Simulation summary

α-cristobalite SiO₂(101) with a single-silanol density of 4.9 nm⁻², band of the bend of OH bonded to Si (mixed with the Si-O stretch of OH bonded to Si; motion of the slab's own bonds; the 3rd highest in wavenumber of 3 such; 2 modes per cell) at the reacting site before the step Zr-O-H* + HfCl4 → Zr-O-HfCl3* + HCl (earlier: ZrCl4 binds at O-H and loses Cl as HCl, then H2O replaces the grafted group's Cl with OH, releasing HCl (three times)), cell area 1.6 nm² by DFT (PBEsol) (remark: such values missed their lab check in r2SCAN+rVV10) -> mean harmonic wavenumber weighted by IR intensity 879 1/cm
monoclinic HfO₂, substitutional C impurity at the O site next to a substitutional La impurity at the Hf site, charge +3, at a 3-fold site of O, C1 symmetry, local vibrational mode: the 2nd highest of 3, mainly a stretch of O-C by RPBE at r2SCAN's lattice (remark: its lab check passed, but had no case like this) -> harmonic vibrational frequency 1161 1/cm
GaN, substitutional P impurity at the N site next to a vacancy on the Ga sublattice, charge -3, Cs symmetry, local vibrational mode: the 3rd highest of 3, in a phonon gap by RPBE at r2SCAN's lattice (remark: its lab check passed, but had no case like this) -> harmonic vibrational frequency 393 1/cm
clean Mo(110), band of the umbrella of CH3 bonded to Si (one mode per cell) at the reacting site before the step Cl* + SiMe3* → SiMe3Cl (earlier: SiMe3Cl dissociates at its bond to Cl), cell area 1.1 nm² by DFT (PBEsol) (remark: such values missed their lab check in r2SCAN+rVV10) -> harmonic frequency 1179 1/cm
Si(111) surface with all other sites capped by H, band of the umbrella of BH3 bonded to Si (one mode per cell) at the reacting site after the step B2H6(g) → BH3* + BH3(g) (at two neighbouring top atoms (bare Si and bare Si)), cell area 1.2 nm² by rev-vdW-DF2 (remark: the product may have lower forms) -> harmonic frequency 912 1/cm
4H-SiC, substitutional P impurity at the Si site next to a substitutional Ti impurity at the Si site, 4H polytype, charge 0, C1 symmetry, local vibrational mode: the only one, mostly of atoms other than the defect's P, in a phonon gap by PBEsol at r2SCAN's lattice (remark: its lab check passed, but had no case like this) -> harmonic vibrational frequency 664 1/cm
amorphous Si₃N₄ with surface NH₂ (4.3 nm⁻²) and NH (4.3 nm⁻²), band of the symmetric N-H stretch of weakly hydrogen-bonded NH2 bonded to Si (one mode per cell) at the reacting site before the step N-H* + SiMe3(NMe2) → N-SiMe3* + HNMe2, cell area 1.2 nm² by r2SCAN+rVV10 (remark: such values missed their lab check in r2SCAN+rVV10; one small patch, and a learned potential made the glass) -> harmonic frequency 3442 1/cm, harmonic wavenumber after deuteration (H → D) 2490 1/cm
AlN(101̄0) passivated with one NH₂ group on every outermost Al and one H atom on every outermost N, band of the antisymmetric Hf-N stretch of NH2 bonded to Hf (2 modes per cell) at the reacting site before the step N-H* + N-Hf(NH2)3* → (N)2Hf(NH2)2* + NH3 (earlier: HfCl4 binds at N-H and loses Cl as HCl, then NH3 replaces the grafted group's Cl with NH2, releasing HCl (three times)), cell area 0.9 nm² by r2SCAN+rVV10 (remark: less sure, as it couples to atoms that were held) -> mean harmonic wavenumber weighted by IR intensity 538 1/cm, harmonic wavenumber after deuteration (H → D) 448 1/cm
C-type Y₂O₃, substitutional Al impurity at the Y site next to an O self-interstitial, charge -2, C1 symmetry, local vibrational mode: the 4th highest of 5 by r2SCAN meta-GGA (remark: its lab check passed, but had no case like this; may lie within the host's longitudinal optical band) -> harmonic vibrational frequency 654 1/cm, harmonic vibrational frequency with ¹⁸O substituted for ¹⁶O at an O site 1.83 Å from the defect Al atom 646 1/cm
InP, substitutional Cd impurity at the In site next to P on the In site, charge +1, Cs symmetry, local vibrational mode: the 4th highest of 9 found about its light atoms, mostly of atoms other than the defect's P, in a phonon gap by r2SCAN meta-GGA (remark: its lab check passed, but had no case like this; further local modes may be missing) -> harmonic vibrational frequency 263 1/cm